## single Co adatom on bare α-quartz SiO2(0001), closed by siloxane bridges
transition-state theory on HSE06//r2SCAN+rVV10 with r2SCAN+rVV10's prefactor results
remark: the same calculation in r2SCAN+rVV10 missed its lab check on barriers; only a scale, as the barrier is under 3 kT
single-path hopping rate in the second most favourable direction at 100 °C: 2.1e+11 s⁻¹
single-path hopping rate in the second most favourable direction at 250 °C: 4.7e+11 s⁻¹
single-path hopping rate in the second most favourable direction at 400 °C: 7.4e+11 s⁻¹

## amorphous InGaZnO4, Zn atom (bonded to 4 O; 3.66 Å from the defect) at an O vacancy holding one H (charge -1; as H on metal; the missing O was bonded to 1 In, 1 Ga and 1 Zn; nearest metals Ga at 1.4 Å, In at 1.7 Å, Zn at 2.2 Å, Zn at 3.3 Å and In at 3.5 Å)
LAK on r2SCAN geometries results
remark: such values missed their lab check; a learned potential made the glass; metals trap two of the electrons, and in HSE06 such forms are almost never as stable as charge +1
⁶⁷Zn quadrupole coupling constant (C_Q): -23.2 MHz

## Si-doped m-HfO₂ (P21/c), 6.25 cat% Si, lattice-matched to the polar phase's (001) plane under 0% biaxial strain, own minimum-energy orientation, cation disorder from a single Hf₃₀Si₂O₆₄ SQS
r2SCAN+rVV10 results
effective coordination number (ECN) of Si: 4.7
mean bond length around Si: 1.740 Å
effective coordination number (ECN) of Hf: 6.5
mean bond length around Hf: 2.106 Å
effective coordination number (ECN) of O: 3.1
mean bond length around O: 2.064 Å

## C₂H₄/(2×1)-O/Mo(110) with half a monolayer of threefold-site O, undissociated, 0.89 molecules/nm²
r2SCAN+rVV10 results
remark: a bond of the surface opens
slab deformation energy: 0.40 eV
E(adsorbate in adsorbed geometry) − E(relaxed free adsorbate): 1.89 eV
interaction energy of the deformed adsorbate and surface: -3.67 eV
nonlocal correlation contribution to the adsorption energy (dispersion): -0.34 eV
change in zero-point vibrational energy on adsorption: 0.02 eV
largest harmonic wavenumber of the adsorbed species: 3103 1/cm

## Al₀.₂₅Ga₀.₇₅N(0001) with an overlayer of Al₂O₃, O atom (bonded to 3 Al at 1.79 to 2.02 Å; 2.0 Å from the defect's centre; 4.1 Å into the amorphous Al2O3 from the interface at the Ga face (0001) of Al0.25Ga0.75N) at an O vacancy (charge 0; 4.8 Å into the amorphous Al2O3 from the interface at the Ga face (0001) of Al0.25Ga0.75N) in a stack
PBEsol ΔSCF on HSE06 geometries results
remark: atoms' shifts narrowly missed their lab check; one small model of the interface; the glass has partly ordered; atoms move off their sites
ΔEB(O 1s) referenced to the average line position inside the a-Al₂O₃ layer without the defect: -0.64 eV
initial-state component of the O 1s binding-energy shift, referenced to the average peak position inside the pristine a-Al₂O₃: -0.34 eV
O 1s final-state shift, referenced to the mean peak position in the interior of the pristine amorphous Al₂O₃: -0.30 eV

## regular Si-O bond near the interface of orthorhombic Hf0.5Zr0.5O2(100) on amorphous SiO2, 0.6 Å into the amorphous SiO2 from interface 1, total charge 0, reaction: Si-O + H2 → Si-H + H-O
HSE06 + transition-state theory with a kT/h prefactor results
remark: one path at one site in one model; may include a change elsewhere in the stack; not checked against measurements
log10(k_forward [s⁻¹]), ZPE included, at 125 °C: -23.3
log10(k_forward [s⁻¹]), ZPE included, at 400 °C: -8.3
log10 of the backward rate constant in s⁻¹, including ZPE correction, at 125 °C: 5.5
log10 of the backward rate constant in s⁻¹, including ZPE correction, at 400 °C: 8.8

## pristine m-HfO₂(-111), ordered monolayer of the alcohol C4H10O (R-OH → RO* + H*, R = butyl, H* on a surface anion), coverage 2.29 molecules nm⁻², 1 per surface cell
BEEF-vdW on rev-vdW-DF2 geometries results
remark: not checked against measurements
reaction energy per molecule relative to the uncoated surface and gas-phase molecules (negative = favorable): -1.47 eV

## diamond-cubic Ge (space group Fd-3m, #227), Bi_Ge-V_Ge associate, total magnetic moment 1 μB for q = 0 and 2 μB for q = -1
HISS results
remark: the spin is unsure
ΔQ (0/-1): 3.06 amu^½ Å
maximum atomic displacement between charge states 0 and -1: 0.17 Å

## Si(100)-(2×1), with one H on each dimer atom, reaction Si-H* + RuCpEt(CO)2 → Si-RuEt(CO)2* + CpH (RuCpEt(CO)2 = dicarbonyl(cyclopentadienyl)(ethyl)ruthenium), 1.18 nm² cell
optB88-vdW//r2SCAN+rVV10 results
remark: not checked against measurements
energy change of reaction from isolated reactants to adsorbed products: 0.38 eV
net reaction energy with reactants and products at infinite separation: 1.10 eV
by-product desorption energy: 0.72 eV

## hydrolytic cleavage by H₃O⁺(aq) of the Si–O bond in Si(CH₃)₃-OSi(CH₃)₃, microsolvated by 3 additional H2O, c(etchant) = 1 mol/L, direct path without an adduct
LC-ωPBE-D3(BJ)/SMD//B3LYP-D4 results
remark: this method missed its lab check; a structure keeps a stray imaginary mode; probably too high, as the hydronium must stay beside the bond
Gibbs energy of activation at 25 °C taken as the largest increase from the reactants or any preceding minimum: 88.4 kJ/mol
log10 k (Eyring, per bond, k in s⁻¹, 25 °C, 1 M etchant): -2.7

## electron-induced dipolar dissociation of gaseous SnF₂Cl₂ into Cl⁻ and SnF₂Cl⁺
PBE0-D3(BJ)//ωB97X-D3(BJ) results
remark: not checked against measurements
thermochemical onset at 0 K: 9.53 eV

## polar o-ZrO₂ co-doped on the cation sublattice with Al (12.5%) and Nb (12.5%), σ = 0, Zr₂₄Al₄Nb₄O₆₄ SQS (one configuration), monodomain, direction 1 = longest axis, direction 3 = +P defined from the fluorite structure
r2SCAN+rVV10 results
remark: not checked against measurements
C11: 241 GPa
C22: 355 GPa
C33: 349 GPa
C23: 122 GPa
C13: 60 GPa
C12: 94 GPa

## gas-phase reaction TaH5 + HF → TaH4F + H2
transition-state theory on ωB97M(2)//PBE0-D3(BJ) results
remark: not checked against measurements; the reactants first form a complex; the barrier from the reactants' complex may be much higher; at the collision or kT/h limit
log10 of the pseudo-first-order rate coefficient (s⁻¹) at 200 °C under 100 Pa of the co-reactant: 7.0

## clean W(110), reaction C2H5O* → C2H4 + OH* at a full inhibitor layer of ethanol (bound by EtOH → C2H5O* + ½ H2; 6.7 per nm²), 1.48 nm² surface unit cell
transition-state theory on optB88-vdW//r2SCAN+rVV10 results
remark: r2SCAN+rVV10 missed its lab check on layers' densities and losses; the loss may only thin the layer; with estimated vibrations
log10(net TOF / s⁻¹) at 150 °C, without competing reactions: -6.9
log10(net TOF / s⁻¹) at 250 °C, without competing reactions: -3.0
log10(net TOF / s⁻¹) at 350 °C, without competing reactions: -0.3
log10(net TOF / s⁻¹) at 450 °C, without competing reactions: 1.6

## gas-phase dissociative ionization e⁻ + GaMe(OH)2 → Ga(OH)2⁺ + CH3 + 2 e⁻
B2GP-PLYP-D3(BJ)//ωB97X-D3(BJ) results
remark: not checked against measurements
thermochemical onset at 0 K: 10.94 eV

## freestanding AlN thin film with (10-10) orientation and 6 cation layers derived from the wurtzite structure (P63mc), pristine surface
r2SCAN+rVV10 results
remark: the same calculation in HSE06 missed its lab check; the k-mesh can miss a band edge
ionization energy from the bulk VBM averaged over both surfaces: 6.25 eV